Simulation summary

## Si2N2O in Cmc21, -3% biaxial strain in the (010) plane
DFT-PBEsol results
maximum first-shell Si–neighbour separation r_max: 1.724 Å
(010) out-of-plane strain: 1.232 %

## Si7Ge3Sn4 in Imm2
DFT-PBEsol results
density of electronic states g(E) within roughly 0.4 eV on either side of the Fermi level: 0.105 states/eV per atom